Within r2SCAN meta-GGA, cation-codoped polar orthorhombic HfO$_2$ containing In (6.25% of cation sites) and Nb (6.25% of cation sites) (zero stress, single Hf$_{28}$In$_2$Nb$_2$O$_{64}$ SQS cell, homogeneous polarization switching with polar and spacer layers interchanged) (remark: not checked against measurements) is found to have a ferroelectric switching barrier of 51.9 meV per formula unit, a total energy change on polarization reversal with the dopant configuration frozen of 1.3 meV per formula unit and a P$_{sp}$ (half the switching charge along c) of 51.9 μC/cm².
germanium-doped ZrO$_2$ in the polar Pca2_1 phase, Ge on 6.25% of cation sites ((001) film, -2% biaxial strain, one Zr$_{30}$Ge$_2$O$_{64}$ SQS, lowest-barrier unconstrained switching path found, 32 f.u.) was studied in HSE06 on r2SCAN+rVV10 geometries (remark: not checked against measurements; the path passes a structure below both polar states), where its ferroelectric switching barrier equals 4.8 meV per formula unit.
AlN (wurtzite), Sc content 45.8% of cation sites (σ = 0, Al$_{26}$Sc$_{22}$N$_{48}$ SQS (one configuration), homogeneous P reversal, wurtzite → h-BN-like → inverted wurtzite) was studied in HSE06 on r2SCAN+rVV10 geometries (remark: not checked against measurements), where its ferroelectric switching barrier equals 27.3 meV per formula unit.
polar orthorhombic (Pca21) Hf0.5Zr0.5O2 with Sc on 6.25% of the cation sites and compensating vacancies on 1.56% of the O sites ((111) film at -3% biaxial strain, one quasi-random Hf15Zr15Sc2O63 cell, uniform polarization reversal through the tetragonal structure) was studied in DFT (PBEsol) (remark: not checked against measurements; probably an upper bound), where its ferroelectric switching barrier equals 21.1 meV per formula unit.
Within HSE06 on r2SCAN+rVV10 geometries, AlN (wurtzite), Er content 8.33% of cation sites (σ = 0, Al$_{44}$Er$_4$N$_{48}$ SQS (one configuration), homogeneous P reversal, wurtzite → h-BN-like → inverted wurtzite) (remark: not checked against measurements) is found to have a ferroelectric switching barrier of 213.1 meV per formula unit.
Within r2SCAN meta-GGA, wz-GaN:Sc (16.7 at.% of cations) with Sc in unbroken [0001] columns (homogeneous ferroelectric switching via the layered hexagonal (h-BN-like) state, Ga$_{40}$Sc$_8$N$_{48}$ supercell, zero external stress) (remark: not checked against measurements) is found to have a ferroelectric switching barrier of 353.6 meV per formula unit and a total energy change on polarization reversal with the dopant configuration frozen of 0.0 meV per formula unit.
Within DFT (PBEsol), polar orthorhombic (Pca21) ZrO2 with Ca on 3.12% of the cation sites and compensating vacancies on 1.56% of the O sites ((111) film at +2% biaxial strain, one quasi-random Zr31CaO63 cell, uniform polarization reversal with oxygen crossing the cation planes, through Pbcm) (remark: not checked against measurements) is found to have a ferroelectric switching barrier of 141.9 meV per formula unit, a total energy change on polarization reversal with the dopant configuration frozen of -1.3 meV per formula unit and a P$_{sp}$ (half the switching charge along c) of 69.2 μC/cm².
wurtzite GaN with 16.7% Zn and 16.7% Hf on the cation sublattice (zero stress, one Ga$_{32}$Zn$_8$Hf$_8$N$_{48}$ SQS supercell, best unconstrained minimum-energy path found for switching 48 f.u.) was studied in DFT (PBEsol) (remark: not checked against measurements), where its ferroelectric switching barrier equals 81.4 meV per formula unit.
Within r2SCAN+rVV10, AlN (wurtzite), La content 8.33% of cation sites ((0001) film, +3% biaxial strain, one Al$_{44}$La$_4$N$_{48}$ SQS, lowest-barrier unconstrained switching path found, 48 f.u.) (remark: not checked against measurements) is found to have a ferroelectric switching barrier of 55.5 meV per formula unit.
Within r2SCAN+rVV10, the polar Pca2₁ phase of Hf$_{0.5}$Zr$_{0.5}$O$_2$ with 6.25 cat.% Dy and compensating vacancies on 1.56% of O sites (zero stress, one Hf$_{15}$Zr$_{15}$Dy$_2$O$_{63}$ SQS supercell, coherent switching, oxygen moving across the cation planes, Pbcm pathway) (remark: not checked against measurements) is found to have a ferroelectric switching barrier of 145.0 meV per formula unit, a total energy change on polarization reversal with the dopant configuration frozen of 3.7 meV per formula unit and a P$_{sp}$ (half the switching charge along c) of 66.2 μC/cm².
wurtzite-type Al$_{0.67}$Sc$_{0.33}$N doped with beryllium on 8.33% of the cation sites and oxygen on 8.33% of the anion sites (zero stress, one Al$_{28}$Sc$_{16}$Be$_4$N$_{44}$O$_4$ SQS supercell, best unconstrained minimum-energy path found for switching 48 f.u.) was studied in r2SCAN+rVV10 (remark: not checked against measurements), where its ferroelectric switching barrier equals 48.9 meV per formula unit.
AlN (wurtzite), Lu content 8.33% of cation sites ((0001) film, +3% biaxial strain, one Al$_{44}$Lu$_4$N$_{48}$ SQS, lowest-barrier unconstrained switching path found, 48 f.u.) was studied in r2SCAN+rVV10 (remark: not checked against measurements), where its ferroelectric switching barrier equals 66.2 meV per formula unit.
Within r2SCAN meta-GGA, the polar Pca2₁ phase of HfO$_2$ with 12.5 cat.% Fe and compensating vacancies on 3.12% of O sites (zero stress, one Hf$_{28}$Fe$_4$O$_{62}$ SQS supercell, coherent switching path through the t-phase) (remark: not checked against measurements) is found to have a ferroelectric switching barrier of 83.2 meV per formula unit, a total energy change on polarization reversal with the dopant configuration frozen of 65.3 meV per formula unit and a P$_{sp}$ (half the switching charge along c) of 40.1 μC/cm².
Within r2SCAN meta-GGA, Ge-doped polar orthorhombic (Pca2_1) Hf$_{0.5}$Zr$_{0.5}$O$_2$ with Ge on 6.25% of the cation sites and uncompensated vacancies on 1.56% of the O sites (zero stress, one Hf$_{15}$Zr$_{15}$Ge$_2$O$_{63}$ SQS supercell, coherent switching path through the t-phase) (remark: not checked against measurements; the tetragonal structure is distorted) is found to have a ferroelectric switching barrier of 35.5 meV per formula unit, a total energy change on polarization reversal with the dopant configuration frozen of 21.3 meV per formula unit and a P$_{sp}$ (half the switching charge along c) of 41.2 μC/cm².
Within DFT (PBEsol), polar orthorhombic (Pca21) HfO2 ((101) film at 0% biaxial strain, uniform polarization reversal through the tetragonal structure) (remark: not checked against measurements) is found to have a ferroelectric switching barrier of 81.5 meV per formula unit and a P$_{sp}$ (half the switching charge along c) of 54.4 μC/cm².
the polar Pca2₁ phase of ZrO$_2$ with 3.12 cat.% Sr and compensating vacancies on 1.56% of O sites (Zr$_{31}$SrO$_{63}$ SQS (one configuration), (111) film strained biaxially by +2%, collective polarization reversal with role reversal of polar and spacer layers) was studied in r2SCAN+rVV10 (remark: not checked against measurements), where its ferroelectric switching barrier equals 30.3 meV per formula unit, its total energy change on polarization reversal with the dopant configuration frozen equals 12.4 meV per formula unit, its P$_{sp}$ (half the switching charge along c) equals 43.9 μC/cm² and its out-of-plane component of the spontaneous polarization (P$_s$) equals 24.9 μC/cm².
Within DFT-LDA, cation-codoped polar orthorhombic HfO$_2$ containing Al (6.25% of cation sites) and Nb (6.25% of cation sites) (zero stress, one Hf$_{28}$Al$_2$Nb$_2$O$_{64}$ SQS supercell, coherent switching, oxygen moving across the cation planes, Pbcm pathway) (remark: not checked against measurements) is found to have a ferroelectric switching barrier of 150.1 meV per formula unit, a total energy change on polarization reversal with the dopant configuration frozen of 2.8 meV per formula unit and a P$_{sp}$ (half the switching charge along c) of 71.9 μC/cm².
Within HSE06 on r2SCAN+rVV10 geometries, polar orthorhombic (Pca21) HfO2 with Sr on 3.12% of the cation sites and compensating vacancies on 1.56% of the O sites ((111) film at +3% biaxial strain, one quasi-random Hf31SrO63 cell, uniform polarization reversal with the polar and spacer layers swapping roles) (remark: not checked against measurements; may be too low, as this method's own top may lie elsewhere) is found to have a ferroelectric switching barrier of 19.5 meV per formula unit.
Within r2SCAN meta-GGA, Al$_{0.75}$Sc$_{0.25}$N (wurtzite), Y content 16.7% of cation sites ((0001) film, -3% biaxial strain, one Al$_{28}$Sc$_{12}$Y$_8$N$_{48}$ SQS, lowest-barrier unconstrained switching path found, 48 f.u.) (remark: not checked against measurements) is found to have a ferroelectric switching barrier of 48.4 meV per formula unit.
Within DFT-LDA, the polar Pca2₁ phase of ZrO$_2$ with 6.25 cat.% Zn and compensating vacancies on 3.12% of O sites (zero stress, one Zr$_{30}$Zn$_2$O$_{62}$ SQS supercell, coherent switching path through the t-phase) (remark: not checked against measurements) is found to have a ferroelectric switching barrier of 7.9 meV per formula unit, a total energy change on polarization reversal with the dopant configuration frozen of 0.9 meV per formula unit and a P$_{sp}$ (half the switching charge along c) of 46.2 μC/cm².
GaN (wurtzite), In content 33.3% of cation sites (+3% biaxially strained (0001) film, disorder represented by a single Ga$_{32}$In$_{16}$N$_{48}$ SQS, concerted polarization flip through the flat-layered hexagonal structure) was studied in DFT (PBEsol) (remark: not checked against measurements), where its ferroelectric switching barrier equals 366.5 meV per formula unit, its total energy change on polarization reversal with the dopant configuration frozen equals 0.2 meV per formula unit and its P$_{sp}$ (half the switching charge along c) equals 112.8 μC/cm².
cation-codoped polar orthorhombic Hf$_{0.5}$Zr$_{0.5}$O$_2$ containing Ga (3.12% of cation sites) and Ta (3.12% of cation sites) (zero stress, one Hf$_{15}$Zr$_{15}$GaTaO$_{64}$ SQS supercell, best unconstrained minimum-energy path found for switching 32 f.u.) was studied in HSE06 on r2SCAN+rVV10 geometries (remark: not checked against measurements), where its ferroelectric switching barrier equals 38.8 meV per formula unit.
polar orthorhombic (Pca21) ZrO$_2$ with Y on 6.25% of the cation sites and compensating vacancies on 1.56% of the O sites, with the dopants filling adjacent cation planes in turn, normal to the polar phase's b axis (no applied stress, Zr$_{30}$Y$_2$O$_{63}$ supercell, polarity inversion in 32 f.u. via the lowest-energy unconstrained route found) was studied in HSE06 on r2SCAN+rVV10 geometries (remark: not checked against measurements), where its ferroelectric switching barrier equals 21.0 meV per formula unit.
Al$_{0.75}$Sc$_{0.25}$N (wurtzite), B content 8.33% of cation sites ((0001) film, +2% biaxial strain, one Al$_{32}$Sc$_{12}$B$_4$N$_{48}$ SQS, lowest-barrier unconstrained switching path found, 48 f.u.) was studied in r2SCAN meta-GGA (remark: not checked against measurements), where its ferroelectric switching barrier equals 55.4 meV per formula unit.